First-principles data

According to DFT-HSE06, InYPo$_2$ (#166) has a density of states N(E) averaged over approximately E$_F$ ± 0.2 eV of 0.058 states/eV per atom.
According to MACE-MPA-0 (machine-learned potential), Pt$_3$CuAl$_2$ (#156) has an elastic tensor component C$_{44}$ of 54.08 GPa, a Poisson's ratio (Voigt–Reuss–Hill average) of 0.361, an aggregate compressional wave velocity V$_P$ of 4.192 km s⁻¹, a polycrystalline transverse sound velocity of 1.953 km s⁻¹ and a Debye characteristic temperature from elastic data of 267.0 K.
At the r2SCAN+SOC level, CaInSi (#194) (at 2 GPa) shows a mean atomic volume of 22.1 Å³/atom.
At the DFT-r2SCAN level, CoPtNi$_6$Si$_8$ (#6) shows a mean atomic volume of 12.3 Å³/atom.
At the HSE06+D3(BJ) level, CS$_2$ (#136) shows a formation energy of 0.26 eV per atom.
At the HSE06+BSE level, ScAl2BN4 (R3m) shows a binding energy E$_b$ of the lowest-energy direct exciton of 0.749 eV, a photon energy of the first optically allowed exciton resonance of 3.510 eV and a refractive index at λ = 589 nm from the Bethe–Salpeter equation of 2.366.
At the HSE03 level, Nb3Ru6AlAg2 (Immm) shows a mean atomic volume of 14.9 Å³/atom.
According to WC, Hf2Mn4Al3 (P-3m1) (spins ferromagnetic) has a mean atomic volume of 14.0 Å³/atom.
According to DFT-HSE06, AgGaSO (#7) (P1 order with 50% unlike pairs) (remark: doubtful) has a k (589 nm) of 0.044.
At the PET-OMat-S (machine-learned potential) level, Ag7Si2 (P-3m1) (remark: without LO-TO splitting) shows a top zone-centre optical mode of 186 cm-1.
At the PET-OMAD-S (machine-learned potential) level, HgZnSe$_2$ (#8) (Cm order with 54% unlike pairs) shows a mean atomic volume of 25.4 Å³/atom.
At the rVV10 level, C16H4F6P2Se2 (P-1) (at 3 GPa) shows a hole effective mass m$_h$* harmonically averaged over directions of 1.692 mₑ.
According to DFT-PBEsol, trigonal K$_2$GeF$_6$ (+2.4% biaxial strain in the (0001) plane) has a static ε$_r$ of 8.9.
At the DFT-HSE06 level, RbKLi2Cd2Te4 (C222) shows a B$_0$ of 19 GPa.
At the HSE06+D3(BJ) level, C4H6Cl10Si4 (P-1) (at 2 GPa) shows an electron band mass of 1.65 mₑ.
At the SevenNet-0 (machine-learned potential) level, GePb6C6Sn (R3m) shows a B$_0$ of 84 GPa.